DFT results

| crystal | space group | system | functional | remark | result |
|---|---|---|---|---|---|
| tetragonal NbSiTi | I4/mmm, #139 | cell parameters taken from HfTiSi | HSE06 | - | min. optical phonon freq. at Γ (imag. as negative) 106.3 cm⁻¹ |
| tetragonal AuKSe2 | P4/mbm, #127 | biaxially strained by -3% in the (100) plane, cell otherwise fixed | PBEsol | - | min. optical phonon freq. at Γ (imag. as negative) 25.53 cm⁻¹ |
| Rb4ClBr3 | Pm-3m | - | PET-MAD-S 1.6+D3(BJ) (machine-learned potential) | - | min. optical phonon freq. at Γ (imag. as negative) 33.36 cm⁻¹ |
| orthorhombic Al2GaP3 | Imm2, #44 | +1% [100] uniaxial strain | PBEsol | - | min. optical phonon freq. at Γ (imag. as negative) 111.9 cm⁻¹; orientationally averaged electronic relative permittivity εr,∞ 9.058; average lattice thermal conductivity at 300 K 38.50 W/m-K; isotopically pure lattice thermal conductivity κ_pure at 300 K, averaged over x, y and z 39.33 W/m-K; n∞ (orientational average) 3.010 |
| Co3IrGeSi3 | R3 | - | r2SCAN | - | min. optical phonon freq. at Γ (imag. as negative) 133.7 cm⁻¹ |
| MoRu2Ni | P4/mmm | - | MACE-MPA-0 (machine-learned potential) | - | min. optical phonon freq. at Γ (imag. as negative) 92.87 cm⁻¹ |
| LaAu2Sn2 | I4/mmm | on the lattice of LaAu2Ge2 | MACE-MPA-0 (machine-learned potential) | - | min. optical phonon freq. at Γ (imag. as negative) -58.40 cm⁻¹ |
| monoclinic Br2Ga | C2/m, #12 | - | PBEsol+D4 | doubtful: it relaxed to a cell whose proportions differ from the given one's by over 8% | min. optical phonon freq. at Γ (imag. as negative) 29.10 cm⁻¹ |